With GGA-PBEsol, we obtain for the band of the bend of OH bonded to Si (mixed with the Si-O stretch of OH bonded to Si; motion of the slab's own bonds; 2 modes per cell) at the reacting site before the step O-H* + SiMe3(OEt) → O-SiMe2(OEt)* + CH4 on α-cristobalite SiO2(101) with 4.9 single silanols per nm² (1.6 nm² cell) (remark: not checked against measurements) an infrared intensity (per cell, field normal to the surface) of 17 km/mol.